We ran transition-state theory on optB88-vdW//r2SCAN+rVV10 (no better than guessing on published processes) on the initial uptake of (2,4-dimethylpentadienyl)(ethylcyclopentadienyl)ruthenium after the inhibitor acetylacetone (enol) (100 Pa; a full layer wherever it stays) on clean Ru(0001) vs. amorphous SiO2 with 4.1 OH/nm² (precursor supplied at 10 Pa) (remark: r2SCAN+rVV10 missed its lab check on sticking probabilities; first steps on ideal surfaces, not a film's selectivity; one patch of a glass that a learned potential made; the limits are for a further step that takes 1 s or no time; the slab has a lower form; this approach missed its lab check on selectivity; uptake on Ru(0001) may be too high; uptake on SiO2 is rough) and found that its lower bound on log10(r_uptake on Ru(0001) / r_uptake on SiO2) at 150 °C is -9.7 and its upper estimate of log10 of the uptake rate on Ru(0001) relative to SiO2 at 150 °C is -5.4.